4H-SiC (space group P63mc), Mg on Si's site, on the 2a site with 4 C neighbours at a mean 1.88 Å; DD-RSH-CAM; nearest-neighbour distance d_NN of Mg (neighbour: C), charge +1: 2.11 Å; magnesium displacement from the lattice site in the +1 charge state: 0.05 Å; nearest-neighbour distance d_NN of Mg (neighbour: C), charge 0: 2.04 Å; magnesium displacement from the lattice site in the 0 charge state: 0.07 Å; nearest-neighbour distance d_NN of Mg (neighbour: C), charge -1: 2.06 Å; magnesium displacement from the lattice site in the -1 charge state: 0.05 Å